Simulation summary

compound	space group	method	remark	highest Γ-point phonon frequency [cm⁻¹]
ordered Ta0.75Nb0.25W0.25Mo0.75	Cmm2	GGA-PBE	without LO-TO splitting	224